Calculated properties

| formula | theory | remark | Q = E_f + Em along [1-210] (E_f = 0 if no defect must form) [eV] | Q = E_f + Em along [10-1-1] (E_f = 0 if no defect must form) [eV] |
|---|---|---|---|---|
| self-diffusion along a symmetrical (10-12)[1-210] tilt grain boundary in hexagonal close-packed ruthenium | PBEsol | the same calculation in r2SCAN missed its lab check | 3.85 | 4.38 |